Relaxed structures from a DFT study of RuCp2 adsorbed on bare Ni(100)

They can include metastable forms and reference structures, such as a clean host or a free molecule. Learned potentials proposed many of the starting structures, and made any amorphous part.

A slab (C10H10Ni64Ru, net moment 46.9 μB), relaxed in r2SCAN+rVV10 with the first 32 atoms held:
85
Lattice="9.8011 0 0 0 9.8011 0 0 0 26" pbc="T T F"
Ni 1.225 1.225 5
Ni 3.675 1.225 5
Ni 6.126 1.225 5
Ni 8.576 1.225 5
Ni 1.225 3.675 5
Ni 3.675 3.675 5
Ni 6.126 3.675 5
Ni 8.576 3.675 5
Ni 1.225 6.126 5
Ni 3.675 6.126 5
Ni 6.126 6.126 5
Ni 8.576 6.126 5
Ni 1.225 8.576 5
Ni 3.675 8.576 5
Ni 6.126 8.576 5
Ni 8.576 8.576 5
Ni 0 0 6.733
Ni 2.45 0 6.733
Ni 4.901 0 6.733
Ni 7.351 0 6.733
Ni 0 2.45 6.733
Ni 2.45 2.45 6.733
Ni 4.901 2.45 6.733
Ni 7.351 2.45 6.733
Ni 0 4.901 6.733
Ni 2.45 4.901 6.733
Ni 4.901 4.901 6.733
Ni 7.351 4.901 6.733
Ni 0 7.351 6.733
Ni 2.45 7.351 6.733
Ni 4.901 7.351 6.733
Ni 7.351 7.351 6.733
Ni 1.23 1.236 8.497
Ni 3.676 1.225 8.518
Ni 6.122 1.215 8.496
Ni 8.577 1.225 8.514
Ni 1.22 3.682 8.497
Ni 3.664 3.673 8.497
Ni 6.125 3.676 8.469
Ni 8.587 3.664 8.483
Ni 1.238 6.113 8.485
Ni 3.676 6.126 8.519
Ni 6.113 6.138 8.485
Ni 8.576 6.126 8.457
Ni 1.227 8.576 8.47
Ni 3.687 8.579 8.498
Ni 6.132 8.57 8.496
Ni 8.566 8.587 8.483
Ni 7.342 2.482 10.141
Ni 4.932 4.894 10.145
Ni 7.346 4.897 10.142
Ni 9.755 4.947 10.126
Ni 7.397 7.305 10.126
Ni 0.005 7.355 10.142
Ni 2.42 7.359 10.146
Ni 0.011 9.77 10.141
Ni 4.917 2.47 10.188
Ni 2.436 9.783 10.189
Ni 7.401 0.029 10.261
Ni 9.753 2.422 10.262
Ni 2.446 2.455 10.283
Ni 2.479 4.945 10.269
Ni 4.872 7.308 10.269
Ni 4.907 9.797 10.283
C 1.235 2.605 11.868
H 0.136 2.966 11.873
C 2.281 3.646 11.885
H 1.931 4.745 11.889
H 5.423 7.509 11.89
C 5.074 8.609 11.887
H 7.221 9.287 11.871
C 6.121 9.649 11.866
Ru 3.678 1.227 12.093
C 5.745 0.821 12.909
C 1.614 1.633 12.912
C 3.23 3.25 12.945
C 4.129 9.006 12.948
H 0.979 0.808 13.203
H 6.381 1.647 13.197
H 4.042 3.885 13.272
H 3.317 8.372 13.278
C 4.713 0.259 13.712
C 2.648 2.198 13.711
H 4.451 0.549 14.718
H 2.911 1.91 14.718

A slab (C10H10Ni64Ru, net moment 48 μB), relaxed in r2SCAN+rVV10 with the first 32 atoms held:
85
Lattice="9.8011 0 0 0 9.8011 0 0 0 26" pbc="T T F"
Ni 1.225 1.225 5
Ni 3.675 1.225 5
Ni 6.126 1.225 5
Ni 8.576 1.225 5
Ni 1.225 3.675 5
Ni 3.675 3.675 5
Ni 6.126 3.675 5
Ni 8.576 3.675 5
Ni 1.225 6.126 5
Ni 3.675 6.126 5
Ni 6.126 6.126 5
Ni 8.576 6.126 5
Ni 1.225 8.576 5
Ni 3.675 8.576 5
Ni 6.126 8.576 5
Ni 8.576 8.576 5
Ni 0 0 6.733
Ni 2.45 0 6.733
Ni 4.901 0 6.733
Ni 7.351 0 6.733
Ni 0 2.45 6.733
Ni 2.45 2.45 6.733
Ni 4.901 2.45 6.733
Ni 7.351 2.45 6.733
Ni 0 4.901 6.733
Ni 2.45 4.901 6.733
Ni 4.901 4.901 6.733
Ni 7.351 4.901 6.733
Ni 0 7.351 6.733
Ni 2.45 7.351 6.733
Ni 4.901 7.351 6.733
Ni 7.351 7.351 6.733
Ni 1.236 1.236 8.505
Ni 3.677 1.242 8.509
Ni 6.113 1.241 8.509
Ni 8.575 1.211 8.474
Ni 1.242 3.677 8.509
Ni 3.676 3.676 8.536
Ni 6.111 3.677 8.509
Ni 8.576 3.675 8.469
Ni 1.242 6.111 8.513
Ni 3.676 6.111 8.511
Ni 6.11 6.111 8.513
Ni 8.577 6.138 8.482
Ni 1.212 8.574 8.477
Ni 3.675 8.575 8.47
Ni 6.138 8.577 8.48
Ni 8.575 8.574 8.479
Ni 7.381 2.447 10.142
Ni 9.772 2.447 10.143
Ni 7.378 4.901 10.145
Ni 9.776 4.898 10.148
Ni 2.447 7.38 10.144
Ni 4.902 7.379 10.145
Ni 2.448 9.773 10.145
Ni 4.899 9.776 10.148
Ni 7.35 -0.001 10.161
Ni 2.411 2.411 10.247
Ni 7.351 7.351 10.161
Ni 9.8 7.35 10.162
Ni 9.799 9.799 10.16
Ni 4.94 2.419 10.268
Ni 2.42 4.936 10.273
Ni 4.933 4.935 10.274
C 4.873 3.869 12.194
C 3.781 4.868 12.177
C 4.259 2.539 12.303
C 2.811 2.704 12.347
C 2.509 4.131 12.272
H 5.91 4.08 12.413
H 3.896 5.919 12.399
H 4.783 1.619 12.531
H 1.542 4.566 12.493
H 2.099 1.925 12.59
Ru 3.71 3.723 14.077
H 4.008 6.103 15.72
C 4.962 4.077 15.81
H 6.016 4.3 15.751
C 3.898 5.032 15.792
H 4.925 1.84 15.935
C 4.384 2.774 15.908
C 2.663 4.318 15.88
H 1.676 4.755 15.884
H 2.244 2.122 16.016
C 2.964 2.923 15.952

A slab (C10H10Ni64Ru, net moment 48 μB), relaxed in r2SCAN+rVV10 with the first 32 atoms held:
85
Lattice="9.8011 0 0 0 9.8011 0 0 0 26" pbc="T T F"
Ni 1.225 1.225 5
Ni 3.675 1.225 5
Ni 6.126 1.225 5
Ni 8.576 1.225 5
Ni 1.225 3.675 5
Ni 3.675 3.675 5
Ni 6.126 3.675 5
Ni 8.576 3.675 5
Ni 1.225 6.126 5
Ni 3.675 6.126 5
Ni 6.126 6.126 5
Ni 8.576 6.126 5
Ni 1.225 8.576 5
Ni 3.675 8.576 5
Ni 6.126 8.576 5
Ni 8.576 8.576 5
Ni 0 0 6.733
Ni 2.45 0 6.733
Ni 4.901 0 6.733
Ni 7.351 0 6.733
Ni 0 2.45 6.733
Ni 2.45 2.45 6.733
Ni 4.901 2.45 6.733
Ni 7.351 2.45 6.733
Ni 0 4.901 6.733
Ni 2.45 4.901 6.733
Ni 4.901 4.901 6.733
Ni 7.351 4.901 6.733
Ni 0 7.351 6.733
Ni 2.45 7.351 6.733
Ni 4.901 7.351 6.733
Ni 7.351 7.351 6.733
Ni 1.213 1.237 8.498
Ni 3.67 1.225 8.48
Ni 6.138 1.238 8.488
Ni 8.586 1.238 8.502
Ni 1.212 3.665 8.502
Ni 3.677 3.678 8.474
Ni 6.135 3.683 8.516
Ni 8.579 3.672 8.503
Ni 1.212 6.114 8.488
Ni 3.687 6.131 8.488
Ni 6.133 6.119 8.514
Ni 8.568 6.118 8.515
Ni 1.226 8.581 8.48
Ni 3.676 8.575 8.477
Ni 6.12 8.564 8.488
Ni 8.574 8.575 8.475
Ni 2.451 -0.001 10.145
Ni 4.901 0.025 10.126
Ni 2.474 4.906 10.129
Ni 2.425 7.35 10.125
Ni 7.345 9.775 10.13
Ni 9.799 9.771 10.149
Ni 7.348 2.417 10.25
Ni 2.48 2.453 10.15
Ni 4.891 2.453 10.152
Ni 0.032 4.904 10.246
Ni 4.878 4.888 10.229
Ni 4.876 7.376 10.202
Ni 7.363 7.372 10.229
Ni 9.798 7.359 10.152
Ni 0.033 2.417 10.285
Ni 7.344 4.909 10.296
C 7.595 2.977 12.146
C 7.834 4.429 12.148
C 9.293 4.632 12.141
Ru 6.087 6.166 12.06
C 8.885 2.318 12.166
C 0.117 3.325 12.167
H 3.943 8.263 12.262
H 9.027 1.3 12.507
H 1.129 3.158 12.517
H 6.706 2.552 12.604
H 9.739 5.508 12.604
C 4.608 7.606 12.813
H 7.311 4.981 12.973
H 3.366 5.761 13.09
H 6.423 8.883 13.122
C 4.276 6.299 13.306
C 5.902 7.96 13.322
C 5.356 5.85 14.108
C 6.365 6.88 14.118
H 5.417 4.898 14.613
H 7.312 6.834 14.634

A slab (C10H10Ni64Ru, net moment 37.9 μB), relaxed in rev-vdW-DF2 with the first 32 atoms held:
85
Lattice="9.8913 0 0 0 9.8913 0 0 0 26.2392" pbc="T T F"
Ni 1.236 1.236 5.046
Ni 3.709 1.236 5.046
Ni 6.182 1.236 5.046
Ni 8.655 1.236 5.046
Ni 1.236 3.709 5.046
Ni 3.709 3.709 5.046
Ni 6.182 3.709 5.046
Ni 8.655 3.709 5.046
Ni 1.236 6.182 5.046
Ni 3.709 6.182 5.046
Ni 6.182 6.182 5.046
Ni 8.655 6.182 5.046
Ni 1.236 8.655 5.046
Ni 3.709 8.655 5.046
Ni 6.182 8.655 5.046
Ni 8.655 8.655 5.046
Ni 0 0 6.795
Ni 2.473 0 6.795
Ni 4.946 0 6.795
Ni 7.419 0 6.795
Ni 0 2.473 6.795
Ni 2.473 2.473 6.795
Ni 4.946 2.473 6.795
Ni 7.419 2.473 6.795
Ni 0 4.946 6.795
Ni 2.473 4.946 6.795
Ni 4.946 4.946 6.795
Ni 7.419 4.946 6.795
Ni 0 7.419 6.795
Ni 2.473 7.419 6.795
Ni 4.946 7.419 6.795
Ni 7.419 7.419 6.795
Ni 3.71 1.244 8.546
Ni 3.719 3.712 8.534
Ni 8.651 8.646 8.536
Ni 1.228 8.654 8.546
Ni 3.695 8.669 8.525
Ni 1.234 1.238 8.554
Ni 8.665 1.247 8.568
Ni 6.197 1.253 8.558
Ni 1.226 3.698 8.567
Ni 6.213 3.727 8.595
Ni 8.663 3.702 8.562
Ni 1.22 6.168 8.557
Ni 3.716 6.184 8.552
Ni 6.196 6.169 8.618
Ni 8.637 6.154 8.595
Ni 6.179 8.649 8.553
Ni 4.94 0.03 10.226
Ni 2.517 2.474 10.236
Ni 4.951 2.486 10.242
Ni 2.502 4.952 10.223
Ni 2.442 7.424 10.224
Ni 9.876 7.415 10.242
Ni 9.89 9.847 10.236
Ni 2.475 9.888 10.24
Ni 7.412 9.864 10.226
Ni 7.428 2.445 10.347
Ni 0.036 4.937 10.343
Ni 4.928 4.924 10.328
Ni 7.434 7.437 10.333
Ni 4.865 7.499 10.254
Ni 0.061 2.41 10.368
Ni 7.471 4.902 10.509
Ru 6.028 6.327 11.966
C 7.977 2.74 12.247
C 9.697 4.384 12.244
C 9.273 2.069 12.288
C 0.418 3.059 12.287
C 8.239 4.188 12.269
H 9.404 1.026 12.586
H 1.453 2.881 12.591
H 7.09 2.319 12.737
H 0.267 5.251 12.733
H 3.918 8.279 12.825
H 7.649 4.817 12.941
C 4.656 7.589 13.228
H 3.506 5.665 13.388
H 6.49 8.874 13.415
C 4.435 6.209 13.54
C 6.014 7.906 13.554
C 5.65 5.675 14.066
C 6.63 6.727 14.075
H 5.802 4.651 14.402
H 7.658 6.648 14.423

A slab (C10H10Ni64Ru, net moment 38.4 μB), relaxed in vdW-DF2 with the first 32 atoms held:
85
Lattice="10.2343 0 0 0 10.2343 0 0 0 27.1492" pbc="T T F"
Ni 1.279 1.279 5.221
Ni 3.837 1.279 5.221
Ni 6.397 1.279 5.221
Ni 8.955 1.279 5.221
Ni 1.279 3.837 5.221
Ni 3.837 3.837 5.221
Ni 6.397 3.837 5.221
Ni 8.955 3.837 5.221
Ni 1.279 6.397 5.221
Ni 3.837 6.397 5.221
Ni 6.397 6.397 5.221
Ni 8.955 6.397 5.221
Ni 1.279 8.955 5.221
Ni 3.837 8.955 5.221
Ni 6.397 8.955 5.221
Ni 8.955 8.955 5.221
Ni 0 0 7.031
Ni 2.558 0 7.031
Ni 5.118 0 7.031
Ni 7.676 0 7.031
Ni 0 2.558 7.031
Ni 2.558 2.558 7.031
Ni 5.118 2.558 7.031
Ni 7.676 2.558 7.031
Ni 0 5.118 7.031
Ni 2.558 5.118 7.031
Ni 5.118 5.118 7.031
Ni 7.676 5.118 7.031
Ni 0 7.676 7.031
Ni 2.558 7.676 7.031
Ni 5.118 7.676 7.031
Ni 7.676 7.676 7.031
Ni 1.276 1.281 8.849
Ni 3.846 1.287 8.832
Ni 3.856 3.846 8.823
Ni 3.843 6.401 8.844
Ni 1.27 8.947 8.833
Ni 8.945 8.938 8.826
Ni 3.817 8.976 8.805
Ni 6.391 8.952 8.846
Ni 6.425 1.307 8.861
Ni 8.97 1.299 8.877
Ni 1.261 3.822 8.875
Ni 8.966 3.829 8.881
Ni 6.44 3.86 8.903
Ni 1.252 6.37 8.859
Ni 6.412 6.381 8.931
Ni 8.933 6.356 8.903
Ni 5.112 0.038 10.568
Ni 2.629 2.554 10.564
Ni 5.129 2.578 10.587
Ni 2.597 5.12 10.564
Ni 2.52 7.681 10.566
Ni 10.213 7.665 10.588
Ni 5.001 7.792 10.605
Ni 0.003 10.164 10.565
Ni 2.562 10.23 10.581
Ni 7.672 10.201 10.568
Ni 7.685 2.524 10.736
Ni 0.046 5.109 10.731
Ni 5.094 5.09 10.7
Ni 7.694 7.702 10.705
Ni 0.109 2.446 10.755
Ni 7.712 5.093 10.901
Ru 6.168 6.612 12.318
C 8.302 2.851 12.734
C 10.02 4.485 12.726
C 9.593 2.179 12.796
C 0.393 3.16 12.791
C 8.571 4.289 12.752
H 9.723 1.136 13.047
H 1.427 2.98 13.047
H 7.403 2.43 13.174
H 0.254 5.361 13.165
H 7.938 4.967 13.298
H 4.055 8.469 13.533
C 4.831 7.795 13.857
H 3.758 5.835 14.031
H 6.632 9.123 13.981
C 4.672 6.399 14.128
C 6.199 8.143 14.101
C 5.939 5.883 14.543
C 6.886 6.963 14.526
H 6.14 4.863 14.829
H 7.927 6.903 14.8
